r2SCAN, with faces that a learned potential relaxed and DFT didn't predicts that Ba₄Nb₃O₁₀ (I4/mmm) has an E_f (5 nm NP, from slabs relaxed by MLIP, not DFT) of -2.943 eV/atom.
r2SCAN, with faces that a learned potential relaxed and DFT didn't predicts that Ti5VFe4 (P4/mmm) has an E_f (5 nm NP, from slabs relaxed by MLIP, not DFT) of 0.121 eV/atom.
r2SCAN+rVV10, with faces that a learned potential relaxed and DFT didn't gives Ba₃Y₂O₆ (I4/mmm) an E_f (5 nm NP, from slabs relaxed by MLIP, not DFT) of -3.172 eV/atom.
r2SCAN, with faces that a learned potential relaxed and DFT didn't predicts that KNaZnP₂O₇ (P2₁/c) has an E_f (5 nm NP, from slabs relaxed by MLIP, not DFT) of -2.292 eV/atom.
r2SCAN, with faces that a learned potential relaxed and DFT didn't gives SmFe₂Co₂B (Cmm2) (face: (0 0 1)) an E_f (5 nm NP, from slabs relaxed by MLIP, not DFT) of 0.049 eV/atom.
r2SCAN, with faces that a learned potential relaxed and DFT didn't gives Mn₂Fe₃Ga₃ (Pmmm) an E_f (5 nm NP, from slabs relaxed by MLIP, not DFT) of 0.051 eV/atom.
r2SCAN, with faces that a learned potential relaxed and DFT didn't predicts that In₂HfF₆ (P3̄m1) has an E_f (5 nm NP, from slabs relaxed by MLIP, not DFT) of -3.050 eV/atom.
r2SCAN, with faces that a learned potential relaxed and DFT didn't gives Sc₄V₂O₉ (P3̄c1) an E_f (5 nm NP, from slabs relaxed by MLIP, not DFT) of -3.255 eV/atom.
r2SCAN, with faces that a learned potential relaxed and DFT didn't predicts that W₃B₂ (P4/mbm) has an E_f (5 nm NP, from slabs relaxed by MLIP, not DFT) of 0.023 eV/atom.
r2SCAN, with faces that a learned potential relaxed and DFT didn't gives HoPtIn (P6̄2m) (face: (0 0 1)) an E_f (5 nm NP, from slabs relaxed by MLIP, not DFT) of -0.892 eV/atom.
r2SCAN, with faces that a learned potential relaxed and DFT didn't predicts that La₉Ni₅O₁₉ (Imma) has an E_f (5 nm NP, from slabs relaxed by MLIP, not DFT) of -2.752 eV/atom.
r2SCAN, with faces that a learned potential relaxed and DFT didn't predicts that SrTiGeO5 (P21/c) has an E_f (5 nm NP, from slabs relaxed by MLIP, not DFT) of -2.738 eV/atom.
r2SCAN+rVV10, with faces that a learned potential relaxed and DFT didn't predicts that La₇Mo₇O₃₀ (R3̄) has an E_f (5 nm NP, from slabs relaxed by MLIP, not DFT) of -2.863 eV/atom.